Calculated properties

| compound | symmetry | case | method | remark | result |
|---|---|---|---|---|---|
| α-quartz SiO2 | P3221 | S on O's site next to S on O's site, in its lowest form at each charge | r²SCAN | the supercell may bias an open shell's anisotropy; not checked against measurements | linear strain dependence of the formation energy under in-plane biaxial tension on (001), defect charge +1, Fermi level pinned at the valence band edge -127 meV/%; rate of change of the formation energy with uniaxial-stress tensile strain along [100], q = +1, Fermi energy at the valence band edge, lowest value over orientations -57 meV/%; max ∂E_form/∂ε for [100] uniaxial stress, tension positive, maximum taken over orientations, charge state q = +1, ε_F = VBM -44 meV/% |
| O adatom on Mo(110) precovered with 6.2 I atoms per nm² | - | 1.12 nm² surface supercell | optB88-vdW//rev-vdW-DF2 | the same calculation in rev-vdW-DF2 missed its lab check on clean surfaces | formation energy relative to H2O(g) and H2(g) -1.51 eV; ΔΔE_ads vs. clean surface (positive = weaker binding) 0.40 eV |
| diffusion of subsurface H toward the Ni/Si-terminated NiSi(010) surface | - | axes b < a < c, the most weakly bound atom of an adsorbed layer of 10.4 H atoms/nm² (6 per cell), with the others left on the surface, from its most stable site up to 2.15 Å deep to that on the surface, no tunneling | BEEF-vdW + harmonic transition-state theory on rescaled rev-vdW-DF2 geometries and vibrations | not checked against measurements | log₁₀[k(200 °C)/s⁻¹] 10.8; log₁₀[k(300 °C)/s⁻¹] 11.2; log₁₀[k(400 °C)/s⁻¹] 11.5 |
| alpha-gallium nitride | - | vacant Ga site neighboring Be replacing Ga, overall spin moment 3 μB when the defect charge is -1, 2 μB when it is -2, metastable arrangement when it is -2 | r²SCAN | the spin is unsure; such values missed their lab check | spectral width of the emission at T = 0 K (e⁻ capture, initial q = -1) 0.31 eV; PL band width W(0 K) for hole capture by the -2 state 0.34 eV |
| OSG (SiCOH) with a Si-CH2-Si to Si-O-Si ratio of 1:3 (Si32C16O48H32 cell) | - | reaction Si-O + CH3OH → Si-OCH3 + H-O of one molecule with one Si-O bond, a single typical 1.62 Å bond between the attacked Si (bound to 4 O) and the leaving O (bound to 2 Si, bond angle 128°) | r²SCAN+rVV10 | this method missed its lab check on reaction energies; the glass is a bond-switching model | energy of the product minus that of the free molecule plus the empty glass 1.11 eV |
| H interstitial near the o-HfO2(100)/a-SiO2 interface | - | host a-SiO2, depth from interface 1: 0.9 Å, bonded neighbors: 1 O at q = +1, 1 Si at q = -1 | TASK | one site in one model; a metastable level in HSE06; the H stays a proton, with its electrons on the stack's own atoms; the same calculation in HSE06 missed its lab check | Fermi energy, from the orthorhombic HfO2 VBM, at which charge states +1 and 0 are equally stable 5.42 eV; Fermi energy, from the orthorhombic HfO2 VBM, at which charge states 0 and -1 are equally stable 1.26 eV |
| a bilayer of PtSSe (Se-Pt-S from the bottom) on PtSSe (S-Pt-Se from the bottom) sliding from AbC AcB to AbC BaC stacking | - | sites lettered from the bottom, anions in capitals | optB86b-vdW | not checked against measurements; sensitive to the choice of valence shells | binding energy between the layers 22.97 meV/Å^2; activation energy for interlayer sliding 24.51 meV per unit cell; area-normalized sliding barrier 2.154 meV/Å^2; interlayer shear strength 526 MPa |
| WSe2 (tungsten diselenide) | - | primary knock-on selenium atom, 2H phase, W coordination 3, 150 atoms, 0 K, r2SCAN+rVV10 a and c, recoil ~3° from the direction opposite one bond, 98° from the nearest bond, polar angle 133° from c, impact parameter 2.3 Å relative to the Se atom 3.0 Å ahead, one trajectory, recoil energy 10.9 eV | r²SCAN molecular dynamics | - | time to peak potential energy 95.5 fs; displacement of the primary knock-on atom from its lattice site at maximum potential energy 2.98 Å; closest approach between any two selenium atoms in the cell 2.12 Å; shortest Se-W interatomic distance in the supercell during the trajectory 2.31 Å; closest approach between any two tungsten atoms in the cell 2.97 Å |
| free-standing (-111) slab of monoclinic (P21/c) HfO2 with 3 cation layers | - | with 4 adsorbed H2O per face in a 44 Å² surface unit cell | PBEsol on r²SCAN+rVV10 geometries | not checked against measurements; some molecules are loosely bound and turn easily; sensitive to the arrangement of H | magnitude of the vacuum-level step across the film 0.00 eV |
| free-standing θ-Al2O3(010) slab (C2/m) with 10 cation layers | - | indexed with a = 11.8 Å, b = 2.9 Å, c = 5.6 Å, coverage of 6 H2O per 64 Å² on each surface | r²SCAN+rVV10 | not checked against measurements | mean surface M–(μ_1-H2O) distance 2.04 Å; mean Bader charge q_B of surface H2O ligands bound to 1 metal centre -0.04 e |
| hexagonal lanthanum oxide | P-3m1 | F replacing O neighboring Al replacing La, charge 0, spin 1/2, on the O site with 6 La at a mean 2.73 Å, about C1 symmetry, nucleus: La with 6 O at 2.34 to 2.94 Å and 1 F at 2.72 Å, with the most spin | DD-PBE0 on HSE06 geometries | the cell is far too small for this state; the isotropic part lacks core polarization | isotropic hyperfine constant a_iso of ¹³⁹La 51.5 MHz; anisotropic ¹³⁹La hyperfine coupling constant b (A∥ = a + 2b) 9.85 MHz |
| aqueous Si-Ge scission with OH⁻ as the etching species (SiH(GeH3)(SiH3)-GeH3 cluster for SiGe) | - | with 3 extra explicit water molecules and 1 M etchant, via an associative route | ωB97M-V/SMD//B3LYP-D4 | this method missed its lab check | electronic energy of the pre-reaction complex with respect to the separated reactants -21.8 kJ/mol; electronic energy of the first transition state (Si-O bond formation) relative to the separated reactants -15.6 kJ/mol; electronic energy of INT1 (adduct) relative to the isolated reactants -41.2 kJ/mol; ΔE_elec of INT2 (bond broken, new group on the center) vs. separated reactants -39.1 kJ/mol; electronic energy of the third saddle point (H transfer) relative to the separated-reactant limit -15.7 kJ/mol; E_elec(PC) rel. to isolated reactants -100.7 kJ/mol |
| Al(CH3CH(CH2)CH3)2(acac) adsorbed on Al/Ru-terminated RuAl(110) | - | acac: acetylacetonate | detailed balance with unit sticking on optB88-vdW//rev-vdW-DF2 | the same calculation in rev-vdW-DF2 missed its lab check on binding energies | lg(k_des/s⁻¹) at T = 200 °C -4.8; lg(k_des/s⁻¹) at T = 300 °C -0.1; lg(k_des/s⁻¹) at T = 400 °C 3.2 |
| reaction Zr(N(CH3)2)4* + H* → Zr(N(CH3)2)3* + HN(CH3)2* on Al-terminated D023-ZrAl3(110) | - | - | rev-vdW-DF2 | - | breaking Zr-N bond distance at the TS 4.00 Å; length of the forming N-H bond in the transition state 1.51 Å; ν‡ (magnitude of the imaginary frequency, fixed slab) 1222 1/cm; transition-state net Bader charge of the adsorbate -1.28 e; zero-point vibrational energy correction to the forward reaction barrier -0.08 eV |
| interstitial O near the interface of SiO2 on GaN(1-100) | - | 0.7 Å into the amorphous SiO2 from interface 1, bonded to 2 Ga + 1 Si at charge +2, bonded to 1 Ga + 1 Si at charge -2 | HSE06 | one site in one model; includes a wider rearrangement of the stack; the defect moves or rebonds away from this site; this method missed its lab check | defect transition level (+2/+1) above E_V of GaN 0.98 eV; (+2/+1) charge transition level below the CBM of GaN 2.23 eV; (+2/+1) charge transition level above the a-SiO2 VBM 1.89 eV; (+2/+1) charge transition level below the CBM of amorphous SiO2 5.58 eV; defect transition level (+1/0) above E_V of GaN 1.02 eV; (+1/0) charge transition level below the CBM of GaN 2.19 eV |
| CH3CH2OH* → CH2CH2OH* + H* on acac-precovered Rh(111) (1.9 acac/nm²) | - | 1.57 nm² cell, acac: acetylacetonate | RPBE//rev-vdW-DF2 | - | reverse barrier height, E_b,rev, from products at infinite separation on the surface 0.74 eV |